DFT results

CsCl-type ZrZn; optB88-vdW//rev-vdW-DF2 (remark: not checked against measurements); formation energy -0.30 eV/atom
the gas-phase dissociation GeMe(vinyl) → Ge(vinyl) + CH3; ωB97M-V//ωB97X-D3(BJ) (remark: not checked against measurements); bond strength (BDE, 0 K) 2.78 eV
free-standing Hf0.5Zr0.5O2 slab (parent phase: tetragonal P42/nmc, orientation: (100), cation layers: 10), indices in the a, b, c = 3.6, 3.6, 5.2 Å setting, Hf/Zr alternating plane by plane, adsorbate-free; LDA on r2SCAN+rVV10 geometries (remark: not checked against measurements; it may have no barrier to the lower form; only metastable); specific surface energy (mean of both faces) 1.83 J/m²; energy with respect to the bulk monoclinic (P21/c) phase 507.9 meV per cation; absolute vacuum-level difference between the two surfaces 0.00 eV
a proton bound to O at the 180° domain wall on (11-20) in wurtzite ZnO, the armchair inversion boundary, charge +1, one defect per 116 Å² of wall, wall moving held flat; LDA on r2SCAN+rVV10 geometries (remark: not checked against measurements; the defect partly reverses its neighbours; uncorrected for its images' field, which can attract the wall); migration barrier for the domain-wall step through the defect, easier direction 0.907 eV; Eb (wall step through the defect, harder direction) 0.907 eV; overall activation energy for the domain wall to cross the defect, easier direction 1.419 eV; overall barrier to wall passage through the defect, higher-barrier direction 1.421 eV
cubic Ir3Ge7 (Im-3m), at the r2SCAN equilibrium geometry; DFT-r2SCAN; ρ₀ × λ, isotropic constant electron mean free path 136 ×10⁻¹⁶ Ω m²
dimerized silicon (100)-(2×1) with one Si–H bond per dimer atom, reaction Si-H* + Si2H6 → Si-SiH3* + SiH4 (ligand exchange on a hydrogen-ended surface), simulation cell of area 1.18 nm²; r2SCAN+rVV10; Δμ⊥ per cell (TS minus unreacted surface, positive toward vacuum) -0.03 e Å; Hirshfeld atomic charge q of the H reaction center at the transition state -0.05 e; change in outward dipole moment per cell from the pre-reaction to the post-reaction surface (any gaseous product removed) -0.01 e Å
BAs (F-43m), slip by 1/2[110] on (001), between atomic planes 1.20 Å apart; LDA on r2SCAN geometries (remark: not checked against measurements); γ_usf with in-plane atomic positions held fixed and relaxation along the plane normal 4813 mJ/m²
low-density amorphous InGaZnO4 (5.24 g/cm³), O vacancy (charge +1; the missing O was bonded to 2 Ga and 2 Zn; nearest metals Ga at 1.7 Å, Zn at 2.1 Å, Zn at 2.3 Å, Ga at 2.6 Å and Zn at 3.5 Å); DFT-HSE06 (remark: not checked against measurements; a learned potential made the glass; the structure isn't a minimum in HSE06); Eq − ½(E_(q−1) + E_(q+1)) (> 0: charge state q never stable) 1.28 eV
C dangling-bond center (C occupying an outermost-layer Si site, three back bonds to C) near the interface in model 4 of SiO2 on the (0001) and (000-1) faces of 4H-SiC, 0.9 Å into the 4H-SiC from interface 1, the Si face, (0001), of 4H-SiC against SiO2, total charge +1, reaction: C-H + H on an anion → bare C + H2; HISS (remark: one path at one site in one model; the same calculation in HSE06 missed its lab check); Ea,rev 1.05 eV
CoSi2 (Fm-3m), randomly placed C atoms on Si sites, 2.9 per 100 lattice sites, or 4% of the Si sites, atoms at rest, averaged over directions; r2SCAN + Kubo-Greenwood on PBEsol geometries (remark: not checked against measurements; many defects may have changed form on relaxing); ρ0 81.4 μΩ-cm; residual electrical resistivity normalized by defect concentration 28 μΩ cm per % of sites
the reaction Ni(tmeda)Cl2* + SiH3* → Ni(tmeda)Cl* + SiH3Cl* on Ni/Si-terminated NiSi(111), tmeda: tetramethylethylenediamine; r2SCAN+rVV10//rev-vdW-DF2 (remark: the same calculation in rev-vdW-DF2 missed its lab check; no saddle, as the path falls straight to the products; further bonds break past the saddle); top of the proposed energy profile, referenced to the individually adsorbed reactants 0.99 eV
baddeleyite (ZrO2), carbon substituting for oxygen paired with carbon substituting for oxygen, charge -2, at a 4-fold site of O and a 3-fold site of O, C1 symmetry, atom: the other of the defect's two C, with 1 C, 4 Zr and 1 O as neighbours; DFT-r2SCAN; largest wavenumber from the one-atom partial Hessian (rest of the lattice frozen) 814 cm^-1; ν̃_E (intermediate-stiffness axis, all other atoms fixed) 721 cm^-1; lowest principal Einstein frequency of the atom with the rest of the lattice held fixed 417 cm^-1
organosilicate glass (SiCOH) with 25% of its bridges as Si-CH2-Si (Si32C16O48H32 model), reaction Si-O + HBr → Si-Br + H-O of one molecule with one Si-O bond, final state, one representative site with initial d(Si–O) = 1.62 Å and ∠Si–O–Si = 136°, attacked Si neighbors 4 O, leaving O neighbors 2 Si; r2SCAN+rVV10 (remark: the glass is a bond-switching model; the attacked bond doesn't fully break); atoms-in-molecules (AIM) charge on the Si undergoing attack 3.14 e; Bader charge on the leaving O atom -1.52 e; net Bader charge on the reacting molecule's Br -0.68 e; Bader charge on the transferred H atom 0.69 e
gas-phase reaction GeH3(OMe) → GeH2 + MeOH; PBE0-D3(BJ) (remark: not checked against measurements); enthalpy of activation at 298 K (one step) 223.4 kJ/mol; ΔS‡ (298 K, 1 bar), one step 3 J/(mol K)
F_O in amorphous In-Ga-Zn-O (In:Ga:Zn = 1:4:1), site-averaged, EF at the CBM, relative to ½F2 and ½O2; HSE06 (relaxed in HSE06) (remark: a learned potential made the glass; not checked against measurements); E_f (q = +1) -0.35 eV
orthorhombic ScSi (Cmcm), single Sc self-diffusion hop by the vacancy mechanism, migration path of 3.31 Å, initial-to-final site vector (0, 0.28, -0.5) in crystal coordinates; LAK + a wind-force scattering model (remark: the same calculation in r2SCAN missed its lab check; its sign is often wrong in transition metals); electron-wind coefficient K = Z*_wind ρ for current along the jump (negative for a push along the electron flow) -119 μΩ-cm
polar o-phase (Pca21) HfO2 (111) film with 5 layers of metal ions and vacuum on both sides, polar c axis, 1×2 supercell, 1 F⁻ adsorbed on the positive surface and as many O replaced by F on the negative surface per 90 Å² cell; r2SCAN+rVV10 (remark: not checked against measurements; includes the effect of the field from its faces' net charge); surface excess energy per unit area, averaged over the top and bottom surfaces and referenced to the crystal and free HF and H2O at 0 K 1.401 J/m²; E_rel w.r.t. bulk monoclinic P21/c, HF(g) and H2O(g) at 0 K 437.6 meV per cation; formation energy per surface charge pair from the bare film and HF, with H2O as byproduct (negative values are favorable) -4.060 eV
the reaction PH3* → PH2* + H* on Al/Co-terminated CoAl(110); rev-vdW-DF2 (remark: the saddle is mainly another motion than the bond's breaking); length of the breaking P-H bond in the transition state 1.44 Å; absolute value of the transition-state imaginary frequency, frozen slab 83 cm^-1; q_Bader(ads) at the TS -0.01 e; ZPE correction to the forward barrier -0.02 eV
Cl-substituted rutile TiO2(110) (initially bare, 0.9 O/nm² replaced, 2 Cl per O), cell area 1.15 nm²; r2SCAN+rVV10 (remark: a rebuilt layer, which a real surface needn't reach; sensitive to the slab's thickness); mean QTAIM (Bader) atomic charge in the starting surface, surface Ti subsequently bonded to 1 added Cl 2.33 e; mean Bader charge of surface Ti bonded to 1 added Cl, after modification 2.31 e; mean d(Ti–O) of intact back bonds, pre-modification, surface Ti receiving 1 added Cl 1.991 Å; mean d(Ti–O) of intact back bonds, post-modification, surface Ti with 1 added Cl 1.954 Å
NHNH(ads) on Rh(111); r2SCAN+rVV10//rev-vdW-DF2 (remark: the same calculation in rev-vdW-DF2 missed its lab check on binding energies; the slab's lower magnetic state isn't used); harmonic Gibbs free energy of adsorption at 10 Pa and 200 °C -0.99 eV; harmonic Gibbs free energy of adsorption at 10 Pa and 300 °C -0.73 eV; harmonic Gibbs free energy of adsorption at 10 Pa and 400 °C -0.48 eV
reaction O2CH(g) → HCO(g) + O(g), parent molecule: the neutral radical of the formato ligand; CCSD(T)//ωB97X-D3(BJ) (remark: not checked against measurements); bond strength (BDE, 0 K) 4.12 eV
SiH2I2 adsorbed on Si-terminated MnP-type RhSi(011) (axes b < a < c); detailed balance with unit sticking on optB88-vdW//rev-vdW-DF2 (remark: the same calculation in rev-vdW-DF2 missed its lab check on binding energies; some starts fell apart, so it may be short-lived); log10 of the thermal desorption rate constant k_des in s⁻¹ at 200 °C 8.4; log10 of the thermal desorption rate constant k_des in s⁻¹ at 300 °C 9.8; log10 of the thermal desorption rate constant k_des in s⁻¹ at 400 °C 10.8
(110) SrTiO3/BaTiO3 perovskite SL, (m, n) = (3, 1) cation planes, stress σ = 0, SG Pm; r2SCAN+rVV10 (remark: not checked against measurements); maximum displacement of oxygen atoms from their ideal sites 0.06 Å
organosilica glass (SiCOH) with Si:CH3 = 3:2 (model composition Si27C18O45H54), one H2O molecule, at the migration bottleneck of one glass model, centred 2 Å from the nearest atom before gas insertion, tightest contact 2.08 Å from guest H to host H; PBE0-D3(BJ) on r2SCAN+rVV10 geometries (remark: not checked against measurements; the glass is a bond-switching model; a lower path may be missing); energy barrier for permeation from the gas phase to the highest saddle point on the most favourable path through the glass -0.05 eV; activation energy for diffusion, from the most stable site to the top of the easiest path through the glass 0.49 eV